Al2CdZnAs2O2 (P2_1) | DFT-PBEsol | formation energy: -1.0 eV per atom